Simulation summary

crystal & symmetry & theory & ΔE$_{mix}$ vs. Cmce P and Cmce As [meV per atom] \\
\hline
As$_{5}$P$_{3}$ & P1 & r2SCAN+rVV10 & 39.87 \\